Calculated properties

Task: estimate the ωB97M-V/C-PCM//B3LYP-D4 result for the aqueous reaction of water with the SiCN model cluster SiF$_3$-NHSi(CH$_3$)$_3$ that breaks the Si–N bond (extra explicit H2O: 3, medium: pure water, mechanism: associative) (remark: this method missed its lab check; no saddle was found, so a constrained structure stands in for it).
Answer: G$_{rel}$ of the 4th TS (Si–N bond-breaking step, 25 °C, separated reactants as reference) 9.6 kJ/mol

Q: What does r2SCAN+rVV10 give for a loss peak (mostly the C-H stretch of CH bonded to two C and Ru) in the infrared difference spectrum (after less before, reacting groups only, field normal to the surface, 20 cm-1 line width) of the step O-Ru(C5H5)(CO)2* + H2O → O-Ru(OH)(CO)2* + CpH (earlier: RuCpEt(CO)2 binds at O-H and loses Et as C2H6) on SiO$_2$(101) (α-cristobalite, 4.9 single silanols/nm²) (supercell cross-section 1.6 nm²) (remark: not checked against measurements; the product may have lower forms)?
A: The IR intensity loss per cell (equivalent single line of the same peak height) is 6.5 km/mol.